DFT results

reduced-density amorphous InGaZnO4 (ρ = 5.24 g cm⁻³), O atom (neighbours Ga at 1.84 Å (which has 3 O), Zn at 1.99 Å (4 O), In at 2.04 Å (4 O); 3.5 Å from the defect) at an O vacancy holding one H (charge 0; as H on metal; the missing O was bonded to 2 In, 1 Ga and 1 Zn; nearest metals Zn at 1.7 Å, Ga at 1.9 Å, In at 2.3 Å, In at 2.6 Å and In at 3.9 Å) by r2SCAN (remark: not checked against measurements; a learned potential made the glass; this form is never the stable one in HSE06) → ¹⁷O isotropic hyperfine coupling constant -67.9 MHz, principal value of A(¹⁷O) with the smallest magnitude -55.3 MHz, ¹⁷O hyperfine tensor eigenvalue of second-largest magnitude -56.2 MHz, largest-magnitude principal value of the ¹⁷O hyperfine tensor -92.1 MHz